Computed values

tetragonal LaRhSi [No. 129]
functional: optPBE-vdW
energy of formation: -0.90 eV/atom

rhombohedral CuOSc₂ [No. 160], -3% biaxial strain in the (0001) plane
functional: r²SCAN
lowest optical phonon at the zone centre (negative if imaginary): 142.6 cm⁻¹

rhombohedral CuGaNiSr [No. 160]
functional: HSE03
density of states within about 0.2 eV of the Fermi level: 0.492 states/eV per atom
mean Fermi velocity: 6.481 10⁵ m/s

trigonal KLiMgTe₂ [No. 156]
functional: r²SCAN
lowest optical phonon at the zone centre (negative if imaginary): 58.28 cm⁻¹
mean electronic relative permittivity: 4.394
long-wavelength refractive index (mean over directions): 2.096
birefringence (extraordinary less ordinary index): -0.062